Computed values

At the PBE+D3(BJ) level, BiVTe4 in P-6m2 shows an E_form of -0.07 eV per atom.
According to SevenNet-l3i5 (machine-learned potential), LaTi2SbO6 in #8 has an E_form of -2.61 eV per atom.
According to PET-OMAD-S (machine-learned potential), CuPt-ordered InGaAs2 in R3m has a mean atomic volume of 25.5 Å^3/atom.
According to r²SCAN, TiSiO4 in #3 (uniaxial [010] strain of -2.4%) has an a of 5.262 Å, a lattice constant b of 9.229 Å, a lattice parameter c of 5.901 Å, a ρ_calc of 2.433 g/cm³, an average nearest-neighbour interatomic distance of 1.683 Å and a minimum distance from O to its nearest neighbors of 1.614 Å.
According to SCAN, TiMo in #65 (-0.5% (001) biaxial strain) has an average DOS within approximately ±0.2 eV of the Fermi level of 1.167 states/eV per atom and a mean Fermi velocity ⟨v_F⟩ of 4.484 10⁵ m/s.
At the LDA level, KIn2CSb in #99 (+3% (001) biaxial strain) shows an average DOS within approximately ±0.2 eV of the Fermi level of 0.369 states/eV per atom.
At the HSE06 level, an ultrathin sheet of TlGaSeTe shows a computed E_g (direct) of 0.275 eV.
At the AM05 level, rutile HfO2 shows an average electron effective mass of 0.71 m_0.
At the GGA-PBEsol level, ordered In0.5Al0.5P0.5As0.5 in #160 (+2% (0001) biaxial strain) shows an a of 4.156 Å, a lattice parameter c of 19.87 Å, a ρ_calc of 4.151 g/cm³, an average nearest-neighbour interatomic distance of 2.484 Å, a minimum distance from In to its nearest neighbors of 2.556 Å and a longest In bond length in the first coordination shell of 2.590 Å.
At the GGA-PBE level, Pt3Al in Pm-3m shows an average DOS within approximately ±0.2 eV of the Fermi level of 0.713 states/eV per atom and a mean Fermi velocity ⟨v_F⟩ of 3.752 10⁵ m/s.
According to GGA-PBEsol, a sheet of CoTiO2Br2 (-1% uniaxial strain in its plane, at right angles to a shortest lattice vector) (remark: doubtful) has an average DOS within approximately ±0.2 eV of the Fermi level of 0.357 states/eV per atom and a spin polarisation near the Fermi level of -83.72 %.
At the GGA-PBE level, ordered AlAs0.25P0.75 in #215 shows an E_form of -0.62 eV per atom.
According to SevenNet-0 (machine-learned potential), Zr2MoN3 in #164 has an E_form of -1.16 eV per atom.
At the GGA-PBE level, AgSrAsS3 in #9 shows a ρ_calc of 4.091 g/cm³, an average nearest-neighbour interatomic distance of 2.443 Å, an a of 6.818 Å, a lattice constant b of 12.46 Å, a lattice parameter c of 7.547 Å and an angle β between the conventional lattice vectors a and c of 111.9 °.
At the r²SCAN level, Ba2RuSnO6 in #123 shows an E_form of -2.25 eV per atom.
According to rSCAN, ordered W0.25Mo0.75S2 in #25 (under biaxial strain of +3% in the (010) plane, other dimensions fixed) has a hole effective mass (harmonic mean over directions) of 0.665 m_0.